compound	space group	system	functional	result
PtTe (platinum telluride)	P63/mmc, hexagonal	(10-10) slab, 7.3 Å thick film	r2SCAN	average nearest-neighbor distance 2.760 Å; distance between the top and bottom atomic planes of the slab 5.899 Å; shortest interatomic distance 2.749 Å
TaW2Mo intermetallic	P4mm, tetragonal	(1 1 0) slab, 6.7 Å thick film	r2SCAN	average nearest-neighbor distance 2.695 Å; distance between the top and bottom atomic planes of the slab 4.514 Å; shortest interatomic distance 2.652 Å
InAlAsSb	P3m1	(11-20) surface, 6.5 Å film	HSE06	average nearest-neighbor distance 2.574 Å; distance between the top and bottom atomic planes of the slab 5.176 Å; shortest interatomic distance 2.413 Å
NbO (niobium oxide)	Pm-3m, cubic	(1 1 0) slab, 3.9 Å thick film	r2SCAN	average nearest-neighbor distance 1.997 Å; distance between the top and bottom atomic planes of the slab 2.697 Å; shortest interatomic distance 1.985 Å
Y4RuIr2 intermetallic	R-3m, rhombohedral	(0001) slab, 15.5 Å thick film	r2SCAN	average nearest-neighbor distance 2.877 Å; distance between the top and bottom atomic planes of the slab 13.56 Å; shortest interatomic distance 2.818 Å
Zr2PtSi2 (zirconium platinum silicide)	Immm, orthorhombic	(1 0 0) slab, 3.8 Å thick film	r2SCAN	average nearest-neighbor distance 2.530 Å; distance between the top and bottom atomic planes of the slab 1.982 Å; shortest interatomic distance 2.419 Å
V10Mo intermetallic	C2/m, monoclinic	(0 0 1) slab, 5.6 Å thick film	r2SCAN	average nearest-neighbor distance 2.426 Å; distance between the top and bottom atomic planes of the slab 4.541 Å; shortest interatomic distance 2.290 Å
Pd4AuSn	C2/m	(100) surface, 8.4 Å film	r2SCAN	average nearest-neighbor distance 2.724 Å; distance between the top and bottom atomic planes of the slab 6.808 Å; shortest interatomic distance 2.698 Å
Ga4AlP4Sb	Cm	(010) surface, 3.9 Å film	HSE06	average nearest-neighbor distance 2.322 Å; distance between the top and bottom atomic planes of the slab 3.374 Å; shortest interatomic distance 2.285 Å
SrLa7 intermetallic	Immm, orthorhombic	(0 1 0) slab, 11.4 Å thick film	r2SCAN	average nearest-neighbor distance 3.514 Å; distance between the top and bottom atomic planes of the slab 10.38 Å; shortest interatomic distance 3.376 Å
ordered In0.875Ga0.125Se0.625S0.375	Pm, monoclinic	atomically thin sheet, 2 monolayers	r2SCAN+D3(BJ)	average nearest-neighbor distance 2.542 Å; thickness between the outermost atoms 13.79 Å; average interlayer distance d 8.333 Å
Li4SrAs2 (lithium strontium arsenide)	R-3m, rhombohedral	(11-20) slab, 10.9 Å thick film	HSE06	average nearest-neighbor distance 2.605 Å; distance between the top and bottom atomic planes of the slab 8.897 Å; shortest interatomic distance 2.402 Å